Simulation summary

r2SCAN+rVV10 run on La2Li2Ge2I3 in P-3m1 finished: magnetic moment per atom = 0.00 μB/atom
r2SCAN+rVV10 run on BiHF6 in P2_1 finished: magnetic moment per atom = 0.00 μB/atom
r2SCAN+D4 run on Bi2Te3 in P-3m1 finished: magnetic moment per atom = 0.00 μB/atom
r2SCAN+rVV10 run on La2Li2Ge3 in Cmcm finished: magnetic moment per atom = 0.00 μB/atom
r²SCAN run on Nb3N4 in I-4m2 finished: magnetic moment per atom = 0.00 μB/atom
r2SCAN+rVV10 run on Rb3As2Cl9 in P-3m1 finished: magnetic moment per atom = 0.00 μB/atom
r2SCAN+rVV10 run on AlTlNa2Te4 in I-42m finished: magnetic moment per atom = 0.00 μB/atom
r²SCAN run on Co2Al2Ge in P-3m1 finished: magnetic moment per atom = 0.00 μB/atom
r2SCAN+D4 run on MoNO7As in C2 finished: magnetic moment per atom = 0.00 μB/atom
r²SCAN run on SrC4O4 in I4/mcm finished: magnetic moment per atom = 0.00 μB/atom
HSE run on CuBiS2 in R-3m finished: magnetic moment per atom = 0.00 μB/atom
r²SCAN run on BiGa2In3Ba5 in P-6m2 finished: magnetic moment per atom = 0.00 μB/atom
r2SCAN+rVV10 run on BaLaTi2S6 in P-6m2 finished: magnetic moment per atom = 0.00 μB/atom
r²SCAN run on AlTcSi in I4mm finished: magnetic moment per atom = 0.00 μB/atom
GGA-PBEsol run on AgPtSc2 in Fm-3m finished: magnetic moment per atom = 0.00 μB/atom
r2SCAN+rVV10 run on TaHg4Cl6 in Ama2 finished: magnetic moment per atom = 0.00 μB/atom
r²SCAN run on Nb6Sr3Si4O26 in Cm finished: magnetic moment per atom = 0.00 μB/atom
r²SCAN run on K2PdBr3F in Amm2 finished: magnetic moment per atom = 0.00 μB/atom
r²SCAN run on α-LaB3O6 finished: magnetic moment per atom = 0.00 μB/atom
r²SCAN run on CoCa2H6 in Fm-3m finished: magnetic moment per atom = 0.00 μB/atom
r²SCAN run on Au2Pt4Mg3Y3 in P-3m1 finished: magnetic moment per atom = 0.00 μB/atom
r²SCAN run on NbTi6Zr in R3m finished: magnetic moment per atom = 0.00 μB/atom
GGA-PBEsol run on Cu8Sr3BaO16 in Cmmm finished: magnetic moment per atom = 0.00 μB/atom
GGA-PBE run on Pb7Li4 in Immm finished: magnetic moment per atom = 0.00 μB/atom
r²SCAN run on Pd6Sr2B in Fm-3m finished: magnetic moment per atom = 0.00 μB/atom
GGA-PBEsol run on SnCuHoCl6 in R3 (remark: 4f moments left out) finished: magnetic moment per atom = 0.00 μB/atom
GGA-PBEsol run on Ag2Hf in I4/mmm finished: magnetic moment per atom = 0.00 μB/atom
r²SCAN run on BeOHF in Cc finished: magnetic moment per atom = 0.00 μB/atom
r²SCAN run on BaGeSi in P3m1 finished: magnetic moment per atom = 0.00 μB/atom
r2SCAN+rVV10 run on Ruddlesden-Popper PbBa2O4 finished: magnetic moment per atom = 0.00 μB/atom
r²SCAN run on ordered Na0.5Li2.5Sn in R-3m finished: magnetic moment per atom = 0.00 μB/atom
GGA-PBEsol run on Al2Li in I4/mmm finished: magnetic moment per atom = 0.00 μB/atom